DFT results

| crystal | case | theory | remark | Fermi level at the +2/0 charge-state crossover, relative to the monolayer WSe2 VBM [eV] |
|---|---|---|---|---|
| an O vacancy near the interface of amorphous HfO2 on monolayer WSe2 | 3.5 Å into the amorphous HfO2 from interface 2, at a site bonded to 4 Hf | TASK | one site in one model; one charge is only metastable; a lower structure may be missing; the same calculation in HSE06 missed its lab check | 1.99 |